Calculated properties

With HSE06 on r2SCAN geometries, we obtain for a Ga atom (bonded to 4 O; 3.66 Å from the defect) at interstitial H (charge -1; as a hydroxyl; nearest metals Ga at 2.3 Å, Ga at 2.5 Å, Ga at 2.6 Å, Zn at 2.7 Å and Ga at 2.9 Å) in amorphous Ga-Zn-O with Ga:Zn = 5:1 (remark: such values missed their lab check; a learned potential made the glass; metals trap two of the electrons) a NQCC C_Q for Ga-71 of -6.2 MHz.